Task: estimate the r2SCAN result for interstitial Mg (Mg_i) in monoclinic HfO2 (P2_1/c) (remark: the guest may have taken a host atom's site; this charge state isn't settled).
Answer: shortest Mg–O separation, defect charge -2 1.94 Å

Q: What does r2SCAN give for interstitial Mg (Mg_i) in rutile GeO2 (P4_2/mnm)?
A: The shortest Mg–O separation, defect charge +2 is 1.84 Å.

Q: What does DD-RSH-CAM give for Mg at the Be position (MgBe) in alpha-BeO (remark: this charge state isn't settled)?
A: The shortest Mg–O separation, defect charge -2 is 1.86 Å and the displacement of Mg from the lattice site in charge state -2 is 0.16 Å.

Task: estimate the DD-RSH-CAM result for Mg on Zn's site in wurtzite ZnO (P63mc).
Answer: shortest Mg–O separation, defect charge +2 1.88 Å, displacement of Mg from the lattice site in charge state +2 0.49 Å, shortest Mg–O separation, defect charge 0 1.95 Å and displacement of Mg from the lattice site in charge state 0 0.01 Å

Q: What does r2SCAN give for interstitial Mg (Mg_i) in hexagonal La2O3 (P-3m1) (remark: this charge state isn't settled)?
A: The shortest Mg–O separation, defect charge +2 is 2.21 Å and the shortest Mg–O separation, defect charge 0 is 1.97 Å.